1. bare TiN(100), reaction SiH3(NSi2H6) → SiH3* + NSi2H6* at a full inhibitor layer of aniline (bound by aniline → C6H6N* + ½ H2; 4.5 per nm²), less one molecule per cell,, 1.78 nm² cell: rev-vdW-DF2//r²SCAN+rVV10 (remark: not checked against measurements) energy change of reaction from isolated reactants to adsorbed products -0.72 eV
2. bare W(110), (cyclopentadienyl)tris(dimethylamido)hafnium adsorbed on a full inhibitor layer of octylphosphonic acid (bound by OctPO3H2 → PC8H18O3* + ½ H2; 5.4 per nm²), 1.48 nm² cell, gas at 10 Pa: transition-state theory on rev-vdW-DF2//r²SCAN+rVV10 (remark: not checked against measurements; with estimated vibrations) log10 θeq of the intact molecule at 250 °C, neglecting reactions -10.4